| compound | symmetry | case | theory | remark | energy relative to the I4mm order [meV/atom] |
|---|---|---|---|---|---|
| tetragonal BaSrTi₂O₆ | P4/mmm | P4/mmm chemical order, 67% hetero-pairs | HSE03 | doubtful: it includes the strain energy of another functional's geometry | 1.040 |
| orthorhombic MoWO₅ | Cmmm | - | DFT-PBE | doubtful: it includes the strain energy of another functional's geometry | -5.854 |
| orthorhombic YSc₃InN₅ | Cmcm | - | DFT-PBE | doubtful: it includes the strain energy of another functional's geometry | 3.917 |
| orthorhombic HfTiCu₂Ge₂ | Cmcm | - | revPBE | doubtful: it includes the strain energy of another functional's geometry | 0.748 |
| Pb2ZrSnO6 | P4mm | P4mm order with 33% unlike pairs | PET-OMat-S (machine-learned potential) | - | 9.640 |
| La4BiSb | Cmcm | - | AM05 | doubtful: it includes the strain energy of another functional's geometry | 2.100 |
| orthorhombic SrYCoO₄ | Cmmm | Amm2 chemical order, 67% hetero-pairs | PW91 | doubtful: it includes the strain energy of another functional's geometry | 17.06 |
| orthorhombic Li₂SrTaNbO₇ | Cmcm | - | DFT-PBE | doubtful: it includes the strain energy of another functional's geometry | 0.210 |
| orthorhombic YSc₂In₂N₅ | Cmcm | - | DFT (LDA) | doubtful: it includes the strain energy of another functional's geometry | -1.597 |
| Sr4BiSb | Cmcm | - | PBE+D3(BJ) | - | 0.695 |
| PdAuCu2Sn2 | Cmmm | - | DFT-PBEsol | doubtful: it includes the strain energy of another functional's geometry | 2.493 |
| In4SbBi3 | P4mm | - | DFT-PBE | - | -0.795 |